We ran HSE06 on B12PbSn in P4/mmm, tetragonal and found that its theoretical band gap Eg is 1.33 eV.